PET-OMAD-S (machine-learned potential) gives HgSe (Pmn21) a formation energy of -0.1 eV/atom. Measurements on HgSe (F-43m) find a formation enthalpy of -0.2244 eV/atom (298 K).